OH-covered a-InGaZnO4 with 6.9 OH nm⁻², reaction O-H* + O-AlCl2* → (O)2AlCl* + HCl (later ligand exchange; following O-H* + AlCl3 → O-AlCl2* + HCl; the grafted Al is bonded to one O and one OH of the surface), lateral cell area of 1.16 nm² / RPBE//r²SCAN+rVV10 (remark: r2SCAN+rVV10 missed its lab check on barriers; may be largely strain; one patch of a glass that a learned potential made; the products lie above the transition state; the saddle covers only part of the step) / activation barrier 1.25 eV
isolated neutral Cd–Tl atom pair, CM-frame energies, classical scattering off the repulsive wall of the lowest electronic state found / scalar-relativistic LDA (remark: not checked against measurements) / momentum-transfer cross section (at 100 eV) 5.82 Å² / momentum-transfer cross section (at 300 eV) 3.83 Å² / momentum-transfer cross section (at 1000 eV) 2.20 Å² / momentum-transfer cross section (at 3000 eV) 1.24 Å²
a Si dangling bond (backed by two O and one Si) near the interface of SiO2 on Si(110), 1.4 Å into the amorphous SiO2 from interface 1, total charge 0, reaction: Si-H + H2O → Si-OH + H2 / RPBE + transition-state theory with a kT/h prefactor (remark: one path at one site in one model; the products have a lower arrangement; not checked against measurements) / log10 of the zero-point-corrected reverse rate per second (at 125 °C) -5.7 / log10 of the zero-point-corrected reverse rate per second (at 400 °C) 2.2
amorphous SiO2 film surface with an areal OH density of 4.1/nm², reaction O-H* + HfCpCl3 → O-Hf(C5H5)Cl2* + HCl (HfCpCl3 = trichloro(cyclopentadienyl)hafnium) at a full inhibitor layer of acetic acid (bound by AcOH + OH* → C2H3O2* + H2O; 3.4 per nm²), slab cell with a surface area of 1.45 nm² / r²SCAN+rVV10 (remark: not checked against measurements; one patch of a glass that a learned potential made; the separated products may be too high; the slab has a lower form) / reaction energy (from the separated reactants to the separated products) 0.26 eV
an O vacancy with added 2 H near the interface of amorphous SiO2 on amorphous InGaZnO4 (model 2), 0.5 Å into the amorphous InGaZnO4 from interface 2 / hybrid DFT (HSE06) (remark: one site in one model; shallow levels aren't counted; the passivant doesn't stay bonded at the defect; a nearby site is lower; a lower state of another sort isn't counted; includes a wider rearrangement of the stack) / stable charge with the Fermi level at the VBM of amorphous InGaZnO4 4 e / stable charge with the Fermi level at the CBM of amorphous InGaZnO4 2 e
wurtzite-type ZnO(10-10), clean surface, reaction ZnCl2(NMe3)* + 2 H* (on O) → Zn vacancy holding 2 H + ZnCl2(NMe3)(g) at a top Zn atom (originally bonded to 3 O), A = 1.34 nm² per surface cell / HSE06-D3(BJ)//r²SCAN+rVV10 (remark: not checked against measurements; a state may be metastable) / desorption energy of the etch product 3.22 eV
the aqueous conversion of [MoO2(C6H5O)(OH)(H2O)2] (distorted octahedral, singlet, ligand bound by 1 phenolic O) to [MoO2(C6H5O)(OH)] (tetrahedral, singlet, ligand bound by 1 phenolic O), balanced by liquid water; ligand, in any protonation state: phenolate / LC-ωPBE-D3(BJ)/SMD//B3LYP-D4 with no outer waters (remark: not checked against measurements) / standard Gibbs energy change at 25 °C -10.8 kJ/mol
gaseous CoOF, name: fluorooxocobalt / B2GP-PLYP-D3(BJ)//ωB97X-D3(BJ) (remark: the triplet is spin-contaminated, so the true gap may differ much) / electronic energy of the triplet relative to the quintet 1.03 eV
[Ga(C2HO4)(H2O)5]²⁺(aq), octahedral, singlet, ligand bound by 1 carboxyl O, protonated at carboxyl O; ligand, in any protonation state: oxalate / B3LYP-D4/C-PCM with 12 explicit outer waters / mean bond length from Ga to the ligand's carboxyl O 1.988 Å / mean bond length from Ga to water 1.994 Å / number of hydrogen bonds donated to the outer waters 9 / number of hydrogen bonds accepted from the outer waters 1
gaseous C2H5I⁻, doublet, in loosely held pieces, anion of: iodoethane / ωB97X-D3(BJ) / shortest C-H distance 1.084 Å / C-C distance 1.487 Å
gas-phase dissociative ionization e⁻ + ZrCl3(NHMe) → ZrCl2(NHMe)⁺ + Cl + 2 e⁻ / CCSD(T)//ωB97X-D3(BJ) (remark: not checked against measurements) / thermochemical threshold energy at 0 K 11.94 eV
CH2CH2CHC* → CHCH2CHC* + H* on Rh(211) / r²SCAN+rVV10//rev-vdW-DF2 (remark: the same calculation in rev-vdW-DF2 missed its lab check; the slab's lower magnetic state isn't used) / activation barrier from the adsorbed reactant 0.46 eV
gas-phase dissociation ScCl2(NHMe)⁻ → ScCl2⁻ + NHMe / ωB97M-V//ωB97X-D3(BJ) (remark: not checked against measurements) / dissociation energy at 0 K 3.57 eV
a-SiN:H ([H] = 20 at.%, cell composition Si44N62H26), one H2 molecule, at one cell's bottleneck, in a ring of 10 Si and 10 N atoms, centred 1.68 Å from the nearest atom of the undisturbed glass, closest contact H to H 1.94 Å, at the transition state / r²SCAN+rVV10 (remark: the glass is a bond-switching model) / Bader charge of the molecule -0.01 e / bond length in the molecule 0.740 Å / largest displacement of an atom of the glass 0.28 Å / strain energy of the glass 0.11 eV
MoSi2 (I4/mmm), B randomly substituted for Si, defect-to-lattice-site ratio 3.2:100, corresponding to 5% of the silicon positions / DFT (PBEsol) / shortest distance from B to the nearest B 2.76 Å / shortest distance from B to the nearest Mo 2.47 Å / shortest distance from B to the nearest Si 2.39 Å / shortest distance from Mo to the nearest Mo 3.10 Å / shortest distance from Mo to the nearest Si 2.51 Å / shortest distance from Si to the nearest Si 2.53 Å
ZnF2 bulk (P42/mnm), etch reaction ZnF2(s) + Hhfac(g) → ZnF(hfac)(g) + HF(g) / HSE06-D3(BJ)//r²SCAN+rVV10 (remark: only r2SCAN+rVV10 has a lab check's verdict) / overall reaction energy per atom removed 2.05 eV
bare Ru(0001), reaction Hf(OtBu)4 → C16H35HfO4* + H* (by C-H scission; Hf(OtBu)4 = tetrakis(tert-butoxo)hafnium), 1.57 nm² cell, gas at 10 Pa / transition-state theory on rev-vdW-DF2//r²SCAN+rVV10 (remark: this method missed its lab check on sticking probabilities; with estimated vibrations) / Arrhenius activation energy of the reaction from the adsorbed state (250 °C) 0.44 eV / log10 of the rate constant of the reaction from the adsorbed state in s⁻¹ (250 °C) 9.0 / log10 of the reverse rate constant in s⁻¹ (250 °C) 5.8 / log10 of the reaction probability per collision (250 °C) 0.0
amorphous Si3N4 with 4.3 NH2 and 4.3 NH per nm², reaction [C2H3O2]* + MoO2(acac)2 → acac* + [C2H3O2]MoO2(acac) (MoO2(acac)2 = bis(acetylacetonato)dioxomolybdenum) at a full inhibitor layer of acetic acid (bound by AcOH + NH2* → C2H3O2* + NH3; 4.3 per nm²), 1.16 nm² cell, gas at 10 Pa / transition-state theory on HSE06-D3(BJ)//r²SCAN+rVV10 (remark: not checked against measurements; a higher saddle may lie on the way; from a constrained structure, not a true saddle; its edge-sharing tetrahedra may be unusually reactive; one patch of a glass that a learned potential made; the slab has a lower form; with estimated vibrations) / log10 of the rate constant of the reaction from the adsorbed state in s⁻¹ (250 °C) -22.1
clean Pt(111), ordered monolayer of the thiol C4H10S (R-SH → RS* + ½ H2, R = butyl), grafting density 3.75 molecules/nm², 1 per simulation cell / rev-vdW-DF2 (remark: this kind of calculation missed its lab check; such changes were mostly too negative) / change in work function on coating -2.08 eV
thermal ALD of PtSi on Si-terminated PtSi(011) (axes b < a < c) from Pt(MeCp)(CH3)3, then SiCl4, then H2, doses: 10 Pa for 2 s then 100 Pa for 10 s then 100 Pa for 10 s, with 5 s purges / a mean-field microkinetic model on rev-vdW-DF2 (worse than guessing on published processes) (remark: this model missed its lab check; growth from the precursor alone may be false; the model has no sink for the precursor's carbon, so any that stays limits growth; saturation is unsure, as dense layers rebuild the surface; self-limited growth, off the film's composition, with solid C favoured; not yet steady) / net Pt growth per cycle (400 °C) 0.47 atoms/nm² / net Si growth per cycle (400 °C) 0.067 atoms/nm²
clean W(110), full inhibitor layer of octylphosphonic acid (bound by OctPO3H2 → PC8H18O3* + ½ H2), 5.4 molecules per nm² in a 1.48 nm² surface cell / rev-vdW-DF2//r²SCAN+rVV10 (remark: r2SCAN+rVV10 missed its lab check on layers' densities and losses; its electronic state is in doubt) / mean reaction energy per molecule -2.91 eV / reaction energy of putting back the most weakly held molecule -2.52 eV
the gas-phase reaction SiF3(dmae) → SiF3 + dmae, dmae: 2-dimethylaminoethoxo / ωB97M(2)//PBE0-D3(BJ) (remark: not checked against measurements) / bond dissociation enthalpy at 298 K 547.4 kJ/mol
CHCHC(a) → CHC(a) + CH(a) on the molybdenum (110) surface / harmonic transition-state theory on r²SCAN+rVV10//rev-vdW-DF2 (remark: the same calculation in rev-vdW-DF2 missed its lab check on barriers) / log10 of the forward rate constant in s⁻¹ (200 °C) 9.4 / log10 of the forward rate constant in s⁻¹ (300 °C) 10.0 / log10 of the forward rate constant in s⁻¹ (400 °C) 10.4 / log10 of the backward rate constant in s⁻¹ (300 °C, per site at unit coverages) 0.3
monoclinic HfO2 (P21/c), Si on Hf's site next to a vacancy of O, charge 0, on the O site with 3 Hf at 2.04 to 2.14 Å, atom: O with 1 Si at 1.70 Å and 2 Hf at 2.11 to 2.20 Å, 1.7 Å from the defect / r²SCAN ΔSCF (remark: such values missed their lab check) / core-level O 1s binding-energy shift (relative to the same site in the perfect crystal) 0.51 eV / core-level O 1s binding-energy shift (relative to the mean over O's sites in the perfect crystal) 0.27 eV / initial-state part of the O 1s shift (relative to the same site in the perfect crystal) 0.37 eV / final-state (screening) part of the O 1s shift (relative to the same site in the perfect crystal) 0.14 eV